DFT results

Zr$_{4}$MnPd$_{3}$ (P4/mmm, no. 123) by DFT-r2SCAN => volume 18.6 Å³ per atom
Sn7SBr12 (R-3) by r2SCAN+rVV10 => calculated band gap 1.63 eV